We ran PET-MAD-S 1.6 (machine-learned potential) on Ba<sub>4</sub>P<sub>2</sub>IBr (P2/m) and found that its lowest zone-center optical phonon frequency (negative if imaginary) is 43.32 1/cm. We ran PBEsol on Al<sub>2</sub>Ru<sub>2</sub>Ge (P-3m1) (on the lattice of Co2Al2Ge) and found that its lowest zone-center optical phonon frequency (negative if imaginary) is 113.5 1/cm. When Ga<sub>6</sub>Se<sub>5</sub>S (P3m1) (+0.8% uniaxial strain along [1-100]) is calculated with rVV10, the lowest zone-center optical phonon frequency (negative if imaginary) is 16.17 1/cm. When LaNbAl4 (F-43m) is calculated with PBEsol, the lowest zone-center optical phonon frequency (negative if imaginary) is 86.75 1/cm. We ran PBEsol on B<sub>3</sub>N<sub>2</sub>P (Imm2) (+3.6% biaxial strain in the (100) plane, other dimensions held) and found that its lowest zone-center optical phonon frequency (negative if imaginary) is 362.8 1/cm. We ran SOGGA on NbTiP<sub>2</sub> (P-3m1) and found that its lowest zone-center optical phonon frequency (negative if imaginary) is 218.8 1/cm. When NaCaP (F-43m) is calculated with PET-OMat-S (machine-learned potential), the lowest zone-center optical phonon frequency (negative if imaginary) is 194.1 1/cm, the isotropic average of the lattice thermal conductivity tensor at 300 K is 6.508 W m-1 K-1 and the κ<sub>l</sub>,avg (300 K, no isotope scattering) is 6.559 W m-1 K-1. When GaMg<sub>2</sub>Si (Amm2) is calculated with PET-OMat-S (machine-learned potential), the lowest zone-center optical phonon frequency (negative if imaginary) is 120.3 1/cm. We ran HSE06 on SrTiF5 (C2/c) (at 6 GPa) and found that its lowest zone-center optical phonon frequency (negative if imaginary) is 58.53 1/cm. When L12 Al<sub>3</sub>Zr (Pm-3m) is calculated with vdW-DF3-opt1, the lowest zone-center optical phonon frequency (negative if imaginary) is 206.8 1/cm. When Bi<sub>4</sub>Rh<sub>4</sub>Se<sub>3</sub>S (R3) (-0.8% uniaxial strain along [11-20]) is calculated with PET-OMAD-S (machine-learned potential), the lowest zone-center optical phonon frequency (negative if imaginary) is 73.31 1/cm. We ran PBEsol on Ta<sub>2</sub>SrK<sub>2</sub>O<sub>7</sub> (I4/mmm) (at 12 GPa) and found that its lowest zone-center optical phonon frequency (negative if imaginary) is 69.70 1/cm, its relative permittivity ε<sub>r</sub> (electronic contribution, averaged over directions) is 4.277, its directionally averaged long-wavelength refractive index is 2.068 and its birefringence Δn (n<sub>e</sub> − n<sub>o</sub>) is -0.106.